We ran transition-state theory on optB88-vdW//r2SCAN+rVV10 on MoO2Cl2 adsorbed on a full inhibitor layer of butylphosphonic acid (bound by BuPO3H2 + OH* → PC4H10O3* + H2O; 4.5 per nm²) on hydroxylated monoclinic ZrO2(-111) with 4.5 bridging OH nm⁻² (1.33 nm² cell) (remark: not checked against measurements; the reference layer relaxed to a lower form; with estimated vibrations) and found that its log10 of the rate constant of molecular desorption in s⁻¹ (250 °C) is 11.5 and its log10 of the rate constant of molecular desorption in s⁻¹ (400 °C) is 12.6.